First-principles data

According to r2SCAN+rVV10, arsenic triiodide (R-3) (at T = 300 K) has a median speed of heat-carrying phonons along the highest-κ direction of 0.90 km s⁻¹ and a median lifetime of phonons carrying heat along the best-conducting direction of 6.7 ps.
At the HSE06 + spin-orbit coupling level, electrons in Sn6SiO8 (P63mc) shows a S (300 K, doping 1e+18 cm⁻³) of -500 μV K⁻¹, a S (300 K, doping 1e+19 cm⁻³) of -306 μV K⁻¹, a S (300 K, doping 1e+20 cm⁻³) of -138 μV K⁻¹ and a S (300 K, doping 1e+21 cm⁻³) of -27 μV K⁻¹.